Simulation summary

According to PBE, a (11-20)-oriented surface of TaSiC2 (R3m, no. 160) (4.8 Å thick layer) has a nearest-neighbor distance averaged over all atoms of 1.897 angstrom, a film thickness (nucleus to nucleus) of 3.382 angstrom and a shortest nearest-neighbor distance of 1.820 angstrom. According to PBE, a (11-20)-oriented surface of hcp Ni (3.7 Å thick layer) has a nearest-neighbor distance averaged over all atoms of 2.339 angstrom, a film thickness (nucleus to nucleus) of 2.296 angstrom and a shortest nearest-neighbor distance of 2.295 angstrom. According to PBE, a (11-20)-oriented surface of GaAs (P6_3/mmc, no. 194) (7.5 Å thick layer) has a nearest-neighbor distance averaged over all atoms of 2.657 angstrom, a film thickness (nucleus to nucleus) of 7.006 angstrom and a shortest nearest-neighbor distance of 2.656 angstrom. According to LDA, a (11-20)-oriented surface of ordered LiCl0.6Br0.4 (R-3m, no. 166) (5.4 Å thick layer) has a nearest-neighbor distance averaged over all atoms of 2.456 angstrom, a film thickness (nucleus to nucleus) of 3.859 angstrom and a shortest nearest-neighbor distance of 2.372 angstrom. At the r2SCAN level, the (100) surface of In4GaSb5 (I-4m2) (9.3 Å film) shows a nearest-neighbor distance averaged over all atoms of 2.776 angstrom, a film thickness (nucleus to nucleus) of 7.644 angstrom and a shortest nearest-neighbor distance of 2.644 angstrom. At the PBE level, a (001)-oriented surface of Ba2TiO4 (I4/mmm, no. 139) (13.5 Å thick layer) shows a nearest-neighbor distance averaged over all atoms of 2.216 angstrom, a film thickness (nucleus to nucleus) of 10.66 angstrom and a shortest nearest-neighbor distance of 1.945 angstrom. According to PBE, a (100)-oriented surface of monoclinic InGaO3 (12.9 Å thick layer) has a nearest-neighbor distance averaged over all atoms of 1.928 angstrom, a film thickness (nucleus to nucleus) of 10.80 angstrom and a shortest nearest-neighbor distance of 1.844 angstrom. According to PBEsol, a (010)-oriented surface of Ti2CoPtSi2 (P2_1/m, no. 11) (7.4 Å thick layer) has a nearest-neighbor distance averaged over all atoms of 2.327 angstrom, a film thickness (nucleus to nucleus) of 6.152 angstrom and a shortest nearest-neighbor distance of 2.166 angstrom. At the PBEsol level, a (100)-oriented surface of TaW (Cmmm, no. 65) (6.4 Å thick layer) shows a nearest-neighbor distance averaged over all atoms of 2.644 angstrom, a film thickness (nucleus to nucleus) of 4.700 angstrom and a shortest nearest-neighbor distance of 2.628 angstrom. According to PBEsol, ReW2MoO12 (P4mm, no. 99) (remark: doubtful) has a nearest-neighbor distance averaged over all atoms of 1.810 angstrom and a c of 7.820 angstrom. At the PBEsol level, a (110)-oriented surface of zinc-blende CdTe (6.9 Å thick layer) shows a nearest-neighbor distance averaged over all atoms of 2.768 angstrom, a film thickness (nucleus to nucleus) of 4.964 angstrom and a shortest nearest-neighbor distance of 2.756 angstrom. According to r2SCAN+D3(BJ), an ultrathin sheet of ordered WS0.5Se1.5 (C2/m, no. 12) (2L) has a nearest-neighbor distance averaged over all atoms of 2.468 angstrom, a geometric thickness (center to center of the outermost atoms) of 9.977 angstrom and an average layer-to-layer distance of 6.554 angstrom. According to PBE+D3(BJ), an ultrathin sheet of ordered W0.5Mo0.5Se2 (C2/m, no. 12) (3L) has a nearest-neighbor distance averaged over all atoms of 2.530 angstrom, a geometric thickness (center to center of the outermost atoms) of 16.14 angstrom and an average layer-to-layer distance of 6.391 angstrom. At the PBE level, a (100)-oriented surface of NiPb3P4 (I-42m, no. 121) (11.9 Å thick layer) shows a nearest-neighbor distance averaged over all atoms of 2.388 angstrom, a film thickness (nucleus to nucleus) of 10.25 angstrom and a shortest nearest-neighbor distance of 2.137 angstrom. At the PBEsol level, a (100)-oriented surface of CrTaO4 (Pmn2_1, no. 31) (9.1 Å thick layer) shows a nearest-neighbor distance averaged over all atoms of 1.837 angstrom, a film thickness (nucleus to nucleus) of 9.701 angstrom and a shortest nearest-neighbor distance of 1.730 angstrom. According to PBEsol, a (0001)-oriented surface of hcp Rh (6.5 Å thick layer) has a nearest-neighbor distance averaged over all atoms of 2.652 angstrom, a film thickness (nucleus to nucleus) of 4.295 angstrom and a shortest nearest-neighbor distance of 2.652 angstrom.